{"formula": "YAG (Y3Al5O12)", "sg": "Ia-3d", "case": "Au on Al's site, on the 24d site with 4 O neighbours at a mean 1.77 Å", "xc": "DFT-HSE06", "remark": "this charge state isn't settled", "shortest Au–O bond length, q = -1 [Å]": 1.96, "distance of the Au atom from the lattice site, charge -1 [Å]": 0.56, "shortest Au–O bond length, q = -2 [Å]": 1.98, "distance of the Au atom from the lattice site, charge -2 [Å]": 0.60}
{"formula": "trigonal YOF", "case": "gold replacing yttrium (AuY)", "xc": "DFT-HSE06", "remark": "this charge state isn't settled", "shortest Au–O bond length, q = +1 [Å]": 1.93, "distance of the Au atom from the lattice site, charge +1 [Å]": 1.02, "shortest Au–O bond length, q = 0 [Å]": 1.93, "distance of the Au atom from the lattice site, charge 0 [Å]": 1.01, "shortest Au–O bond length, q = -1 [Å]": 2.04, "distance of the Au atom from the lattice site, charge -1 [Å]": 0.86}
{"formula": "alpha-TeO2", "sg": "P41212", "case": "interstitial Au", "xc": "DFT-r2SCAN", "shortest Au–O bond length, q = +3 [Å]": 1.98, "shortest Au–O bond length, q = +2 [Å]": 2.03, "shortest Au–O bond length, q = +1 [Å]": 1.99, "shortest Au–O bond length, q = -1 [Å]": 2.10}
{"formula": "macedonite (PbTiO3)", "case": "gold replacing titanium (AuTi)", "xc": "DD-RSH-CAM", "shortest Au–O bond length, q = -3 [Å]": 1.97, "distance of the Au atom from the lattice site, charge -3 [Å]": 1.05}